{"compound": "wolframite-type nickel molybdate", "system": "(010)-plane biaxial strain: +2%", "method": "r2SCAN meta-GGA", "remark": "not the ground state", "softest optical mode frequency at q = 0 (negative if unstable) [cm⁻¹]": 95.90}
{"compound": "MgCd₃S₄", "space_group": "P-43m", "method": "HSE06 hybrid DFT", "softest optical mode frequency at q = 0 (negative if unstable) [cm⁻¹]": 58.44}
{"compound": "InGaPSb", "space_group": "R3m", "system": "on the lattice of InAlPSb", "method": "GGA-PBEsol", "softest optical mode frequency at q = 0 (negative if unstable) [cm⁻¹]": 31.87}
{"compound": "MnCo₂Pd", "space_group": "P4mm", "system": "at 3 GPa", "method": "r2SCAN meta-GGA", "softest optical mode frequency at q = 0 (negative if unstable) [cm⁻¹]": 122.1}
{"compound": "Ba₃Zn₂P₄", "space_group": "C2/m", "method": "MACE-MPA-0 (machine-learned potential)", "softest optical mode frequency at q = 0 (negative if unstable) [cm⁻¹]": 57.08}
{"compound": "TiSi4C5", "space_group": "P3m1", "method": "r2SCAN meta-GGA", "softest optical mode frequency at q = 0 (negative if unstable) [cm⁻¹]": 108.8, "average κL at 300 K [W/mK]": 140.2, "in-plane (⊥ c) lattice thermal conductivity at 300 K [W/mK]": 190.1, "isotopically pure lattice thermal conductivity κ_pure at 300 K, averaged over x, y and z [W/mK]": 158.7}
{"compound": "Hg₂Cd₂Se₃Te", "space_group": "Pm", "system": "(100)-plane biaxial strain: +1.5%", "method": "Stillinger-Weber (force field)", "softest optical mode frequency at q = 0 (negative if unstable) [cm⁻¹]": 51.14}
{"compound": "Hf₂Pt₂ZnHg", "space_group": "C2/m", "system": "(001)-plane biaxial strain: +1.6%, cell clamped out of plane", "method": "SevenNet-l3i5 (machine-learned potential)", "softest optical mode frequency at q = 0 (negative if unstable) [cm⁻¹]": 36.10}
{"compound": "CaLaRu₂Sn₂", "space_group": "P4mm", "system": "(001)-plane biaxial strain: +3%", "method": "HSE06 hybrid DFT", "softest optical mode frequency at q = 0 (negative if unstable) [cm⁻¹]": 77.48}
{"compound": "BaIrPdO₆", "space_group": "P312", "system": "(0001)-plane biaxial strain: -0.8%", "method": "GGA-PBEsol", "softest optical mode frequency at q = 0 (negative if unstable) [cm⁻¹]": 87.99}
{"compound": "Pd₅Sn", "space_group": "R32", "system": "in the Au₅Sn lattice", "method": "r2SCAN meta-GGA", "softest optical mode frequency at q = 0 (negative if unstable) [cm⁻¹]": 23.60}
{"compound": "Mn₃Co", "space_group": "Pm-3m", "method": "GAM", "remark": "doubtful", "softest optical mode frequency at q = 0 (negative if unstable) [cm⁻¹]": 190.7}